At the r2SCAN meta-GGA level, RhPt3Al4 (R3) shows a formation energy from the elements of -1.1 eV/atom.
According to r2SCAN meta-GGA, RhRuBaAs₂ (I4̄m2) has an imaginary part of the interband dielectric function at 0.5 eV of 9.7, an imaginary part of the interband dielectric function at 0.75 eV of 5.8, an imaginary part of the interband dielectric function at 1 eV of 11, an imaginary part of the interband dielectric function at 1.25 eV of 17, an imaginary part of the interband dielectric function at 1.5 eV of 17 and an imaginary part of the interband dielectric function at 2 eV of 15.